crystal, case, method, remark, d_min(Cl_ads-In_surf) [Å], d_min(Al_ads-F_surf) [Å], largest change in aluminum-chlorine bond length on adsorption [Å]
AlCl3* on bixbyite In2O3(111) fluorinated to 10.1 F per nm², "undissociated, 0.56 molecules/nm²", r2SCAN+rVV10, one of several forms of this termination; a bond of the surface opens, 2.67, 1.72, 0.116